Simulation summary

crystal	system	theory	remark	result
m-Hf0.5Zr0.5O2 (011) slab in vacuum (P21/c, 5 cation layers)	interleaved Hf and Zr atomic planes, adsorbate-free	r2SCAN+rVV10	not checked against measurements	effective coordination number in cation layer 1 (counted from the face with the higher vacuum level) 4.6; effective coordination number in cation layer 2 (counted from the face with the higher vacuum level) 6.2; effective coordination number in cation layer 3 (counted from the face with the higher vacuum level) 6.8; effective coordination number in cation layer 4 (counted from the face with the higher vacuum level) 6.4; effective coordination number in cation layer 5 (counted from the face with the higher vacuum level) 5.2
free-standing (101) slab of polar orthorhombic (Pca21) HfO2 with 8 cation layers	polar axis ∥ c, biaxial strain ε = +3%, uncapped	r2SCAN+rVV10	not checked against measurements; it may have no barrier to the lower form; only metastable	effective coordination number in cation layer 1 (counted from the polarization's positive face) 4.8; effective coordination number in cation layer 2 (counted from the polarization's positive face) 6.3; effective coordination number in cation layer 3 (counted from the polarization's positive face) 6.5; effective coordination number in cation layer 4 (counted from the polarization's positive face) 6.3; effective coordination number in cation layer 5 (counted from the polarization's positive face) 6.3; effective coordination number in cation layer 6 (counted from the polarization's positive face) 6.9
free-standing (001) slab of polar orthorhombic (Pca21) ZrO2 with 8 cation layers	uncapped film with its in-plane lattice relaxed, polar direction c, areas of the unrelaxed cut, sides named by that cut's polarization	r2SCAN+rVV10	not checked against measurements; the film left that phase as it relaxed, and what it became depends on the search	effective coordination number in cation layer 1 (counted from the polarization's positive face) 4.9; effective coordination number in cation layer 2 (counted from the polarization's positive face) 6.1; effective coordination number in cation layer 3 (counted from the polarization's positive face) 6.4; effective coordination number in cation layer 4 (counted from the polarization's positive face) 6.5; effective coordination number in cation layer 5 (counted from the polarization's positive face) 6.5; effective coordination number in cation layer 6 (counted from the polarization's positive face) 6.4
free-standing rutile (P42/mnm) TiO2(100) slab with 2 cation layers	clean surface	r2SCAN+rVV10	not checked against measurements; the film left that phase as it relaxed, and what it became depends on the search	effective coordination number in cation layer 1 (counted from the surface, mean of both faces) 4.1
a free-standing (11-20) film of 10 cation layers cut from wurtzite (P63mc) ZnO	with 1 HCl taken up on each face per 29 Å² cell	r2SCAN+rVV10	not checked against measurements	effective coordination number in cation layer 1 (counted from the surface, mean of both faces) 3.3; effective coordination number in cation layer 2 (counted from the surface, mean of both faces) 3.9; effective coordination number in cation layer 3 (counted from the surface, mean of both faces) 4.0; effective coordination number in cation layer 4 (counted from the surface, mean of both faces) 4.0; effective coordination number in cation layer 5 (counted from the surface, mean of both faces) 4.0